Simulation summary

DFT (PBEsol) run on orthorhombic TiRb2Cl4Br2 (Imm2) (remark: without LO-TO splitting) finished: highest phonon wavenumber at q = 0 (without LO–TO splitting) = 341 1/cm
MACE-MPA-0 (machine-learned potential) run on monoclinic ordered Mg0.5Hg0.5S5 (C2/m) (remark: doubtful: it includes the strain energy of another functional's geometry) finished: formation energy from the elements = 0.07 eV/atom
DFT-LDA run on monoclinic Nb3AsP2 (Cm) (remark: doubtful: it includes the strain energy of another functional's geometry) finished: formation energy from the elements = -0.99 eV/atom
PBE+D3(BJ) run on hexagonal SbTaAs2F2 (P-6m2) finished: density = 7.726 g/cm^3, mean nearest-neighbor separation = 2.588 Å, lattice parameter a = 3.069 Å, unit-cell edge length c = 12.93 Å, average distance from the Ta site to its 12 nearest neighbors = 2.902 Å
DFT (PBEsol) run on rhombohedral In2Co3P2 (R-3m) finished: average volume per atom = 15.0 Å3/atom
DFT-LDA run on CaIn2 (P63/mmc), -2.4% biaxial strain in the (0001) plane finished: average volume per atom = 24.2 Å3/atom
DFT (PBE) run on cubic perovskite CdCsF3 finished: average electron effective mass = 0.41 m0
RPBE run on GaCrS2Br2, nanosheet finished: magnetization M = 0.50 μB per atom